Computed values

[ωB97X-D3(BJ)] gaseous Si(SiMe3)F2, name: difluoro(trimethylsilyl)silicon: ZPE = 3.208 eV
[rev-vdW-DF2] substitutional Ag at a lattice site 4.0 Å below the ferromagnetic Co(0001) surface (remark: this method missed its lab check on pure metals): E_f(Ag_Co) vs. solid Ag and FM bulk Co = 1.58 eV
[transition-state theory on r2SCAN+rVV10] amorphous InGaZnO₄ with 6.9 OH per 100 Å² of surface, MoO2Cl2 adsorbed on a full inhibitor layer of aniline (bound by aniline + OH* → C6H6N* + H2O; 4.3 per nm²), less one molecule per cell,, 1.16 nm² cell (remark: not checked against measurements; one patch of a glass that a learned potential made; the slab has a lower form; with estimated vibrations): k_B T² d ln k_des/dT for molecular desorption at 400 °C = 0.97 eV, log10 of the attempt frequency for molecular desorption in s⁻¹ at 400 °C = 17.0, log10 of the first-order rate constant for molecular desorption in s⁻¹ at 250 °C = 7.6, log10 of the first-order rate constant for molecular desorption in s⁻¹ at 400 °C = 9.7, log10 of the first-order rate constant for molecular desorption in s⁻¹ at 550 °C = 11.0
[r²SCAN] amorphous In-Ga-Zn oxide (In:Ga:Zn = 1:1:4), In atom (bonded to 6 O at 2.03 to 2.33 Å), defect-free, quenched sample 3 (remark: such values missed their lab check, which had only other elements; a learned potential made the glass): ¹¹⁵In C_Q = -310 MHz, EFG tensor asymmetry = 0.53
[LDA] anatase modification of TiO₂, (100) film at +0.5% biaxial strain, space group Imma, the ideal anatase cell's axes, single domain at 0 K and fixed strain (remark: the same calculation in r2SCAN+rVV10 missed its lab check): through-thickness large-signal dielectric constant κ for a ±1 MV/cm field swing = 50.4, out-of-plane polarization change ΔP_⊥ under an applied field of 1 MV/cm = 4.38 μC/cm², stored energy density U (E = 1 MV/cm, out of plane) = 2.17 J/cm³
[B2GP-PLYP-D3(BJ)//ωB97X-D3(BJ)] BFCl₂ → BCl₂ + F (gas phase) (remark: not checked against measurements): BDE at 0 K = 7.03 eV
[scalar-relativistic LDA] isolated neutral Mg–Tc diatomic system, lowest electronic state found, relative to the separate atoms (remark: not checked against measurements): energy relative to the separated atoms at R = 1.1 Å = 59.23 eV, energy relative to the separated atoms at R = 1.2 Å = 37.90 eV, energy relative to the separated atoms at R = 1.3 Å = 24.48 eV, energy relative to the separated atoms at R = 1.4 Å = 16.14 eV, energy relative to the separated atoms at R = 1.5 Å = 10.26 eV, energy relative to the separated atoms at R = 1.6 Å = 6.412 eV
[r2SCAN on HSE06 geometries] MgO (magnesium oxide) (Fm3̄m), N(O) defect, charge +1, spin 1, about D3d symmetry, nucleus: O with 6 Mg at 2.10 to 2.15 Å, 2.92 Å from the atom with the most spin, mean of 6 alike: e²qQ/h for ¹⁷O = -1.18 MHz, Voronoi spin population of the atom = 0.062 electrons
[GGA-PBEsol] Ga/F co-substituted polar orthorhombic ZrO₂, Ga at 12.5% of the cation sublattice and F at 6.25% of the anion sublattice, stress-free, one quasi-random Zr28Ga4O60F4 cell, single domain, axis 1 the long one and 3 along the polarization as counted from fluorite (remark: not checked against measurements): 31 component of the piezoelectric stress tensor e = -2.06 C m⁻², 32 component of the piezoelectric stress tensor e = -2.27 C m⁻², 15 component of the piezoelectric stress tensor e = -0.14 C m⁻², 24 component of the piezoelectric stress tensor e = 0.89 C m⁻²
[r²SCAN] H_O in a-GaZnO (Ga:Zn = 1:5), charge 0, with H bonded to Zn at 1.68 Å, Zn at 1.68 Å, and 2.83 Å from the nearest O (remark: a learned potential made the glass): Bader net charge on hydrogen = -0.45 e
[HSE06-D3//r2SCAN+rVV10] 3-hexyne adsorbed on amorphous SiO2 with 2.1 OSiMe3 and 2.1 OH per nm², coverage 0.69 per nm², intact (remark: not checked against measurements; distant slab atoms move, so it may depend on the cell's size; one small patch, and a learned potential made the glass; the surface is metastable, as it has a lower form; at best metastable, as a reacted form is lower in r2SCAN+rVV10): E_ads (negative for stable adsorption) = -0.73 eV
[LAK on r2SCAN geometries] amorphous indium gallium zinc oxide with an atomic ratio of In:Ga:Zn = 2:2:1, O atom (bonded to 3 In and 1 Zn; to 3 In without the defect; 3.78 Å from the defect) at interstitial H (charge -1; as H on metal; nearest metals Zn at 1.6 Å, In at 2.1 Å, Ga at 2.7 Å, In at 2.8 Å and In at 3.3 Å) (remark: such values missed their lab check; a learned potential made the glass; usually not the lowest form at this charge; includes a lasting rearrangement of the glass): ¹⁷O quadrupole coupling constant (C_Q) = -3.04 MHz